Calculated properties

With ωB97M-V//ωB97X-D3(BJ), we obtain for the gas-phase ion-pair formation e⁻ + TiCp(NH2) → TiCp⁺ + NH2⁻ + e⁻ (remark: not checked against measurements) a thermochemical threshold Eth(0 K) of 9.02 eV.
With ωB97M-V//ωB97X-D3(BJ), we obtain for Mg(OH)⁺ formation from gas-phase MgF(OH) (e⁻ + MgF(OH) → Mg(OH)⁺ + F + 2e⁻) (remark: not checked against measurements) a thermochemical threshold Eth(0 K) of 13.39 eV.